{"compound": "Li6PO5Cl", "space_group": "F-43m", "method": "DSH", "theoretical smallest direct gap [eV]": 9.606}
{"compound": "SiC", "space_group": "P-6m2", "system": "under uniaxial strain of -2% in the [0001] direction", "method": "GFN1-xTB (tight binding)", "theoretical smallest direct gap [eV]": 2.211, "measured": "unstrained SiC (cubic, F-43m): smallest direct gap = 6.0 eV (300 K)"}
{"compound": "GeBiTe3", "space_group": "R-3", "system": "+4.5% strain along the [1-100] axis, no transverse cell relaxation", "method": "DD-r²SCANH", "theoretical smallest direct gap [eV]": 0.767}
{"compound": "2H-SnS2", "system": "under uniaxial strain of -2% in the [1-100] direction", "method": "HSE06+D3(BJ)", "theoretical smallest direct gap [eV]": 2.764, "measured": "unstrained SnS2 (CdI2 type, P-3m1): smallest direct gap = 2.88 eV (single crystal, forbidden direct transitions, optical absorption)"}
{"compound": "MgAs2", "space_group": "Pna21", "method": "LDA", "theoretical smallest direct gap [eV]": 1.274}
{"compound": "Sc2InN3", "space_group": "P-3m1", "system": "+0.5% uniaxial strain along [0001]", "method": "evGW0@PBEsol", "theoretical smallest direct gap [eV]": 3.424}
{"compound": "BiSeCl", "space_group": "P3m1", "method": "LDA", "theoretical smallest direct gap [eV]": 1.064}
{"compound": "SbSI", "space_group": "P3m1", "method": "HSE06+D3", "theoretical smallest direct gap [eV]": 2.139, "measured": "SbSI (phase not stated): smallest direct gap = 2.03 eV (thermoabsorption)"}
{"compound": "RbICl2", "space_group": "P6_3/mmc", "system": "in the unit cell of KICl2", "method": "HSE", "theoretical smallest direct gap [eV]": 3.350}
{"compound": "ordered AlP0.25As0.75", "space_group": "Pmm2", "method": "AM05", "theoretical smallest direct gap [eV]": 1.368}
{"compound": "Li2SnSe3 (lithium tin selenide)", "space_group": "Imm2", "method": "B3LYP", "theoretical smallest direct gap [eV]": 2.172, "Hill shear modulus [GPa]": 13.29, "Hill-averaged Young's modulus [GPa]": 34.05, "Poisson's ratio ν_H in the Hill approximation": 0.282, "longitudinal sound speed in the polycrystalline material [km s⁻¹]": 3.381, "shear sound speed (polycrystalline) [km s⁻¹]": 1.864}
{"compound": "Ga7P5As2", "space_group": "R3m", "method": "GW (G0W0@r²SCAN)", "theoretical smallest direct gap [eV]": 2.042}
{"compound": "LaAlSeS", "space_group": "Pm", "method": "r²SCAN+D3(BJ)", "theoretical smallest direct gap [eV]": 1.193}
{"compound": "K2TaNbO6 (potassium tantalum niobium oxide)", "space_group": "Imm2", "method": "AM05", "theoretical smallest direct gap [eV]": 2.141}
{"compound": "SiGe", "space_group": "P63mc", "method": "PBE0-1/3", "theoretical smallest direct gap [eV]": 2.433}
{"compound": "zinc-blende BeO", "system": "+3% (001) biaxial strain, out-of-plane dimension fixed", "method": "MVS", "theoretical smallest direct gap [eV]": 7.952, "measured": "unstrained BeO (P63mc): band gap = 10.59 eV (ground-state structure, not zinc-blende)"}
{"compound": "BaHBrCl", "space_group": "Pm", "method": "HSE", "theoretical smallest direct gap [eV]": 6.306}
{"compound": "SrHfF6 (strontium hafnium fluoride)", "space_group": "R-3m", "system": "in the unit cell of SrTiF6", "method": "HSE", "theoretical smallest direct gap [eV]": 9.339}
{"compound": "CaAl2O4 (calcium aluminum oxide)", "space_group": "P2_1/m", "system": "+1.6% (001) biaxial strain, out-of-plane dimension fixed", "method": "HSE", "theoretical smallest direct gap [eV]": 6.789, "elastic strain energy [meV per atom]": 7.110, "mean biaxial stress (tension positive) [GPa]": 6.673}
{"compound": "SnSi9", "space_group": "R3m", "method": "HSE", "theoretical smallest direct gap [eV]": 1.028, "hole effective mass (harmonic mean over directions) [mₑ]": 0.236}
{"compound": "ScInF6 (scandium indium fluoride)", "space_group": "Fm-3m", "method": "QSGW", "theoretical smallest direct gap [eV]": 12.24}
{"compound": "scheelite CaWO4", "system": "+3% strain along the [001] axis, no transverse cell relaxation", "method": "DD-RSH-CAM", "theoretical smallest direct gap [eV]": 7.575}
{"compound": "B3 BeSe", "system": "+0.8% biaxial strain parallel to (110)", "method": "DD-RSH-CAM", "theoretical smallest direct gap [eV]": 5.646, "measured": "unstrained BeSe (zincblende, F-43m): smallest direct gap = 5.5 eV (direct gap at zone centre)"}
{"compound": "ordered Ge0.25Si0.75", "space_group": "Cmcm", "method": "evGW@r²SCAN", "theoretical smallest direct gap [eV]": 1.264}